Ga dangling bond with two As and one O back-bond near the Al₂O₃/cation-terminated In₀.₅Ga₀.₅As(001) interface, 0.5 Å into the In0.5Ga0.5As from interface 2, the lower cation-terminated (001) face of In0.5Ga0.5As against Al2O3, total charge 0, reaction: Ga• + H2O → Ga-OH + H by r2SCAN + transition-state theory with a kT/h prefactor (remark: one path at one site in one model; the released atom ends up bonded, not free; the products have a lower arrangement; not checked against measurements) => log10 of the ZPE-corrected reverse rate constant in s⁻¹ at 125 °C 10.5, log10 of the ZPE-corrected reverse rate constant in s⁻¹ at 400 °C 11.7
reaction Ru(hfac)2(CO)2* → Ru(CF3C(O)CC(CF3)O)(hfac)(CO)2* + H* on Ru(0001), hfac: hexafluoroacetylacetonate by harmonic transition-state theory on RPBE//rev-vdW-DF2 => log10 k_b (s⁻¹ per site, unit coverages) at 300 °C -4.7, log10 of the reactive uptake coefficient per gas-surface collision at T = 300 °C -25.9
InGaZnO₄ quenched into the amorphous state at 3 K ps⁻¹, Ga atom (neighbours O at 1.80, 1.83, 1.83 and 1.89 Å; nearest metal Zn at 2.90 Å; 4.4 Å from the defect) at an O vacancy holding two H (charge +1; as H2; the missing O was bonded to 1 In, 1 Ga and 1 Zn; nearest metals In at 2.1 Å, Zn at 2.4 Å, Zn at 2.9 Å, Ga at 3.0 Å and Ga at 3.2 Å) by HSE06 on r2SCAN geometries (remark: a learned potential made the glass; it may ionize in a larger cell; this form is never the stable one in HSE06) => atomic s spin population ρ_s in the PAW sphere 0.006 electrons, p spin population ρ_p inside the atom's PAW sphere 0.006 electrons, d-orbital spin population in the atom's PAW sphere 0.001 electrons
4H-SiC, substitutional chlorine impurity at the carbon site, lowest-energy configuration for each charge state by DD-r2SCAN (remark: the spin is unsure; not checked against measurements) => (+/2+) level relative to the valence band maximum 2.34 eV, pressure coefficient of ε(+2/+1) − E_V 4 meV/GPa, pressure coefficient of the (+2/+1) transition level relative to the conduction band, as depth below the CBM -1 meV/GPa
rutile-type TiO₂ with 2 substitutional B on the Ti sublattice and 1 vacancy on the O sublattice per 8-formula-unit cell, energetically most favorable arrangement found, stress-free (P1), referred to the ideal rutile cell with a ≤ b by LDA (remark: not checked against measurements; the rutile cell is probably only metastable; undoped rutile TiO2 comes out much too soft; includes local shifts around the defects) => mean Ti polar displacement along the a axis 0.016 Å, mean Ti polar displacement along the b axis 0.033 Å, average Ti polar off-centering along c 0.074 Å
amorphous InGaZnO_x (In/Ga/Zn molar ratio 1/1/2), O atom (neighbours Zn at 1.87 Å (which has 4 O), In at 2.12 Å (5 O), In at 2.15 Å (6 O), Zn at 2.23 Å (5 O); 2.39 Å from the defect) at interstitial H (charge 0; as H on metal; nearest metals Zn at 1.8 Å, Ga at 2.7 Å, Zn at 2.9 Å, In at 2.9 Å and In at 3.2 Å) by r²SCAN (remark: a learned potential made the glass; the structure isn't a minimum in HSE06; this form is never the stable one in HSE06) => atomic s spin population ρ_s in the PAW sphere 0.006 electrons, p spin population ρ_p inside the atom's PAW sphere 0.068 electrons
amorphous Al₂O₃ with 7.2×10¹⁴ OH/cm², reaction Mo(MeCp)(CO)2(NO) → Mo(MeCp)(CO)(NO)* + CO (Mo(MeCp)(CO)2(NO) = dicarbonyl(methylcyclopentadienyl)(nitrosyl)molybdenum) at a full inhibitor layer of aniline (bound by aniline + OH* → C6H6N* + H2O; 4.5 per nm²), 1.11 nm² surface unit cell, gas-phase pressure of 10 Pa by transition-state theory on optB88-vdW//r2SCAN+rVV10 (remark: not checked against measurements; a structure isn't fully relaxed; a surface atom is drawn up, over an unknown barrier; from a constrained structure, not a true saddle; one patch of a glass that a learned potential made; the final products' energy is unknown; the slab has a lower form; with estimated vibrations) => lg(r_net / s⁻¹) per site, competing pathways excluded, T = 150 °C -69.9, lg(r_net / s⁻¹) per site, competing pathways excluded, T = 250 °C -57.0, lg(r_net / s⁻¹) per site, competing pathways excluded, T = 350 °C -48.3
gaseous InMeI2, name: diiodo(methyl)indium by binary-encounter-Bethe (BEB) theory on Hartree-Fock orbitals with an ωB97M-V threshold (remark: not checked against measurements) => peak total electron-impact ionisation cross-section 17.0 Å², E(σ_max) for electron-impact ionization 60 eV
OH⁻-induced splitting of SiH₂(OH)-SnH₃ (SiGeSn model cluster) at its Si–Sn bond under aqueous conditions, 3 additional explicit H₂O, etchant at 1 mol L⁻¹, alternative pathway (direct, no adduct) rather than the lowest found by ωB97M-V/SMD//B3LYP-D4 (remark: this method missed its lab check) => Δ‡G at 25 °C (greatest increase from the reactants or any preceding local minimum) 57.6 kJ/mol
amorphous In-Zn oxide (In:Zn = 1:3), In atom (bonded to 6 O; 2.57 Å from the defect) at an O vacancy (charge +2; the missing O was bonded to 3 In and 1 Zn; nearest metals Zn at 1.7 Å, In at 2.6 Å, In at 2.7 Å, In at 2.8 Å and Zn at 3.2 Å) by r²SCAN (remark: such values missed their lab check, which had only other elements; a learned potential made the glass; includes a lasting rearrangement of the glass) => ¹¹⁵In quadrupole coupling C_Q (eQV_zz/h) 211 MHz, quadrupolar asymmetry parameter η_Q 0.40
β-Si3N4(0001) with 6.0 NH2 and 6.0 NH per nm², reaction N-H* + Ta(NMe2)5 → N-Ta(NMe2)4* + HNMe2 (first ligand exchange), 1.50 nm² cell by HSE06-D3(BJ)//r2SCAN+rVV10 (remark: not checked against measurements; includes a rearrangement after desorption) => desorption energy of the gas-phase product -0.73 eV
gas-phase reaction TeH(hmds) → Te + SiMe3(NHSiMe3), hmds: bis(trimethylsilyl)amido by PBE0-D3(BJ) => imaginary frequency of the transition state (absolute value) 1429 cm⁻¹, interatomic distance between tellurium and hydrogen in the transition state, for the bond that breaks 1.736 Å, interatomic distance between tellurium and nitrogen in the transition state, for the bond that breaks 2.204 Å, d_TS(N-H), forming bond 1.529 Å